DFT results

Formula	Space group	System	Functional	Mean transverse strain [%]
trigonal Pt3S2Se2Te2	P3m1, no. 156	-1.5% strain applied along the [11-20] axis	r2SCAN+rVV10	1.204